DFT results

Q: What does LDA give for orthorhombic ordered Cd0.25Mg0.75O [No. 65]?
A: The G_Hill is 98.70 GPa, the VRH-averaged elastic modulus E is 247.8 GPa, the polycrystalline Poisson's ratio ν (Hill average) is 0.256, the isotropic aggregate VP is 7.622 km/s and the polycrystalline shear wave velocity is 4.368 km/s.

Q: What does PET-OMAD-S (machine-learned potential) give for rhombohedral scandium sesquitelluride (Sc2Te3) [No. 167]?
A: The G_Hill is 24.21 GPa, the VRH-averaged elastic modulus E is 61.77 GPa, the C11 is 69.81 GPa, the C12 is 25.90 GPa, the C13 is 36.34 GPa and the C33 is 80.87 GPa.

Task: estimate the PET-OMAD-S (machine-learned potential) result for trigonal ordered Mg0.375Cd0.125Zn0.5S [No. 156].
Answer: G_Hill 22.87 GPa, VRH-averaged elastic modulus E 61.42 GPa, C11 97.59 GPa, C12 51.53 GPa, C13 42.93 GPa and C33 115.4 GPa

Q: What does MACE-MPA-0 (machine-learned potential) give for orthorhombic barium yttrium oxide (BaY2O4) [No. 63]?
A: The G_Hill is 50.49 GPa, the VRH-averaged elastic modulus E is 130.7 GPa, the polycrystalline Poisson's ratio ν (Hill average) is 0.294, the isotropic aggregate VP is 5.608 km/s, the polycrystalline shear wave velocity is 3.028 km/s and the Debye temperature from elastic constants is 396.6 K.
Experimentally, BaY2O4 (orthorhombic, Pnma) has a Young's modulus of 108 GPa.

Q: What does SevenNet-l3i5 (machine-learned potential) give for orthorhombic Nb4CN3 [No. 38]?
A: The G_Hill is 170.5 GPa, the VRH-averaged elastic modulus E is 433.3 GPa, the polycrystalline Poisson's ratio ν (Hill average) is 0.271, the isotropic aggregate VP is 8.305 km/s, the polycrystalline shear wave velocity is 4.655 km/s and the Debye temperature from elastic constants is 688.7 K.

Task: estimate the PET-OMat-S (machine-learned potential) result for TaRuAl [Imma].
Answer: G_Hill 66.55 GPa, VRH-averaged elastic modulus E 179.9 GPa, polycrystalline Poisson's ratio ν (Hill average) 0.352, isotropic aggregate VP 5.126 km/s, polycrystalline shear wave velocity 2.450 km/s and Debye temperature from elastic constants 329.5 K

Task: estimate the SevenNet-l3i5 (machine-learned potential) result for tetragonal HfGeS4 [No. 88].
Answer: G_Hill 30.98 GPa, VRH-averaged elastic modulus E 83.73 GPa, C11 147.5 GPa, C12 72.31 GPa, C13 69.58 GPa and C33 128.7 GPa

Task: estimate the PET-MAD-S 1.6 (machine-learned potential) result for HgZn7S8 [P3m1].
Answer: G_Hill 29.70 GPa, VRH-averaged elastic modulus E 78.32 GPa, C11 111.8 GPa, C12 54.34 GPa, C13 44.81 GPa and C33 135.6 GPa